Simulation summary

Within r2SCAN, tetragonal Cu2BaS2 [No. 139] is found to have a shear modulus of 32 GPa and a Young's modulus E of 84 GPa. Within r2SCAN, a (011)-oriented orthorhombic RbSbF4 surface [No. 40] is found to have a γ_surf of 0.2 J/m^2. hexagonal Zr3BSe2 [No. 194] was studied in r2SCAN, where its crystallographic density Dx equals 6.64 g cm⁻³, its formation energy ΔEcp relative to the most competing phases equals -9 meV/atom, its atomisation energy per atom equals 6.07 eV/atom and its density of states at the Fermi energy equals 0.31 per eV per atom. Within r²SCAN+rVV10, rhombohedral CdCaSe2 [No. 166] is found to have a shear modulus of 30 GPa and a Young's modulus E of 78 GPa. Within r2SCAN, tetragonal SnNbSc [No. 139] is found to have a mean atomic volume of 22 A^3/atom. Within r2SCAN, a (100)-oriented monoclinic Ga2Pd2O7 surface [No. 10] is found to have a VBM depth below vacuum of 7.1 eV. Within r2SCAN, triclinic Ti3HfLa2Ba2O10N2 [No. 1] is found to have a crystallographic density Dx of 6.80 g cm⁻³, a formation energy ΔEcp relative to the most competing phases of 23 meV/atom and an atomisation energy per atom of 6.75 eV/atom. orthorhombic VCu2NaO4 [No. 31] was studied in r²SCAN+U, where its shear modulus equals 20 GPa and its Young's modulus E equals 55 GPa. rhombohedral PaTh3C4 [No. 166] was studied in r2SCAN, where its mean atomic volume equals 19 A^3/atom. delafossite AlAuO2 [No. 166] was studied in HSE06, where its calculated minimum direct energy gap equals 2.71 eV and its bandgap calculated with spin–orbit coupling (SOC) equals 1.67 eV. cubic AuBa2P [No. 225] (temperature: 600, bands: hse06, carriers: holes, doping: 19) was studied in strained cells' stresses (r²SCAN+rVV10), where its input longitudinal modulus for the AMSET calculation equals 78 GPa. rhombohedral Hf2CaO2N2 [No. 166] was studied in rev-vdW-DF2, where its net spin moment equals 0.0 Bohr magnetons per atom. Within perturbation theory (r²SCAN), rhombohedral Bi2Te3 [No. 166] (temperature: 300, bands: hse06, carriers: holes, doping: 19) is found to have a high-frequency dielectric constant used as input to AMSET of 24.0. PmPt2B2C [P4/mmm] was studied in r2SCAN, where its Fermi-surface variation of the superconducting energy gap Δ calculated with r2SCAN equals 70 %, its r2SCAN superconducting coherence length in the clean limit equals 36 nm, its defect-free London length λL with the r2SCAN functional equals 52 nm, its λep⟨(ħω)²⟩ with the r²SCAN functional equals 1500 meV² and its r2SCAN logarithmically averaged phonon energy ħω_log equals 23.5 meV. rhombohedral Cr4MgCu2S8 [No. 166] was studied in r2SCAN, where its phonon mean free path at 50% cumulative lattice thermal conductivity at 300 K (BTE, r2SCAN) equals 23.0 nm and its four-phonon scattering fraction for heat-carrying modes at 300 K from the Boltzmann transport equation with r2SCAN equals 15.6 %. Within r2SCAN, orthorhombic Ti2ScN3 [No. 71] is found to have an electron-phonon resistivity at 300 K of 19 μΩ cm.